{"compound": "5-layer stack of BN in Ab Ba Ac Ca Ac stacking", "system": "anion positions in capital letters, lowest atomic plane first", "method": "r²SCAN+rVV10", "lattice constant a (taken from the isolated layer and kept fixed) [angstrom]": 2.498}